First-principles data

Formula; Symmetry; System; Functional; Remark; Formation energy with Fermi level in mid gap [eV]
AlLa3S7Zn; P6_3; zinc on the aluminum site, growth conditions most conducive to defect formation; r²SCAN with HSE06 band edges; further charges may be stable; 0.41
B6Ca2O11; P2_1/c; substitutional beryllium on the boron site, crystallographic site 4e at (0.01, 0.25, 0.99), synthesis conditions most favoring the defect; r²SCAN with HSE06 band edges; further charges may be stable; -0.29
Ga4In12Ir2O15; Pnn2; vacancy on the gallium sublattice, 4c site (0.22, 0.75, 0.49), most favorable growth conditions for this defect; r²SCAN with HSE06 band edges; "further charges may be stable; By its imaginary polar vibration the perfect crystal would distort at 0 K, and these numbers are for the undistorted form"; 3.37
valentinite (O3Sb2); -; substitutional europium on the antimony site, growth conditions most conducive to defect formation; r²SCAN with HSE06 band edges; further charges may be stable; 1.25
MoSSe; P-3m1; sulfur on the selenium site, growth conditions most conducive to defect formation; r²SCAN+rVV10 with HSE06 band edges; -; -0.04
zinc blende BP; F-43m; substitutional oxygen on the phosphorus site, growth conditions most conducive to defect formation; r²SCAN with HSE06 band edges; -; 4.38
BaSe2; C2/c; Sb on Se's site, in the growth that favours it most; r²SCAN+rVV10 with HSE06 band edges; -; 2.16
Sc2GeSe4; Fd-3m; Sc vacancy, in the growth that favours it most; r²SCAN+rVV10 with HSE06 band edges; -; -0.16